AM05 run on Ag5Zr [#123] finished: DOS near EF (about ±0.4 eV) = 0.498 states/eV per atom
r2SCAN run on Cu5Pt5Y2 [#47] finished: a = 4.307 angstrom, cell length b = 5.035 angstrom, unit-cell edge length c = 8.990 angstrom
HSE06 run on SnCdAg2S2Se2 [#42], Br dopant on a S site (BrS), 1 in 8 finished: calculated ε(lowest unoccupied) − ε(highest occupied) = 0.000 eV
r2SCAN run on In2Ir3V(101) surface [#123], 5.6 Å film finished: calculated E_gap = 0.00 eV